DFT results

URe2 (Cmcm)
functional: DFT (PBE)
heat of formation: -0.01 eV atom⁻¹

KCoCl<sub>3</sub> (P4/mmm)
functional: r²SCAN+rVV10
mass per unit volume: 3.09 g cm⁻³
energy above the lowest-energy combination of other phases: 82 meV atom⁻¹
cohesive energy: 3.47 eV atom⁻¹

Ba<sub>6</sub>Fe<sub>2</sub>O<sub>9</sub> (Cmmm)
functional: r²SCAN+U
mass per unit volume: 5.98 g cm⁻³
energy above the lowest-energy combination of other phases: 8 meV atom⁻¹

KAsO<sub>2</sub> (Pbcm)
functional: HSE06 hybrid DFT
calculated smallest valence-to-conduction band separation at the same k-point: 5.16 eV

NdCuGa (Pnma)
functional: DFT (PBE)
bulk modulus K: 66 GPa

KMgBi (P4/nmm)
functional: r2SCAN meta-GGA
V/N: 33.6 Å³ per atom

RbAlW<sub>2</sub>O<sub>8</sub> (P-3m1)
functional: DD-r²SCANH with spin-orbit coupling
excess of the smallest direct bandgap over the fundamental bandgap at the DD-r2SCANH level: 0.00 eV

Fe3SbAs2O12 (P2/c)
functional: a test of r²SCAN+U's magnetic order (no splitting calculated)
average altermagnetic spin splitting (HSE06): 0.000 eV

AlBAs<sub>2</sub> (I-42d)
functional: r2SCAN meta-GGA
net spin moment: 0.00 Bohr magnetons per atom

Mg2Fe2O5 (Cmcm)
functional: r²SCAN+U
mass per unit volume: 4.54 g cm⁻³
energy above the lowest-energy combination of other phases: 73 meV atom⁻¹

PbSiO<sub>3</sub> (P2<sub>1</sub>2<sub>1</sub>2<sub>1</sub>)
functional: HSE06 hybrid DFT
calculated VBM–CBM gap: 4.64 eV

Ba<sub>3</sub>In<sub>2</sub>Sn<sub>2</sub> (P4<sub>2</sub>/mnm)
functional: r2SCAN meta-GGA
V/N: 39.0 Å³ per atom